Within strained cells' levels (r2SCAN, without spin-orbit coupling), Sc3GaS6 in R3 is found to have an electron deformation potential of 0.5 eV.